clean Ru(0001), reaction Ti(NMe2)4 → C8H23N4Ti* + H* (by C-H scission; Ti(NMe2)4 = tetrakis(dimethylamido)titanium) at a full inhibitor layer of aniline (bound by aniline → C6H6N* + ½ H2; 1.9 per nm²), surface cell area 1.57 nm²
functional: r2SCAN+rVV10
atoms-in-molecules (AIM) charge of the reacting Ru atom at the transition state: 0.05 e
atoms-in-molecules (AIM) charge of the reacting C atom at the transition state: 0.29 e
atoms-in-molecules (AIM) charge of the reacting H atom at the transition state: -0.07 e